Formula  Symmetry  Theory  Remark  Mixing energy relative to Au3Ag and Cd3Ag in the Cmmm structure [meV atom⁻¹]
Cd5AuAg2  Immm  r2SCAN+SOC  doubtful: it includes the strain energy of another functional's geometry  -67.23